First-principles data

Task: estimate the HSE06 + spin-orbit coupling result for trigonal Bi2Sr5Te2S6 [P-3m1, No. 164].
Answer: number density of carriers of each sign without doping at 300 K 5.6e+13 cm^-3, number density of carriers of each sign without doping at 600 K 4.8e+16 cm^-3 and number density of carriers of each sign without doping at 900 K 6.1e+17 cm^-3

Task: estimate the HSE06 + spin-orbit coupling result for trigonal GaGeSb [P-3m1, No. 164].
Answer: number density of carriers of each sign without doping at 300 K 4.3e+19 cm^-3, number density of carriers of each sign without doping at 600 K 5.8e+19 cm^-3 and number density of carriers of each sign without doping at 900 K 7.7e+19 cm^-3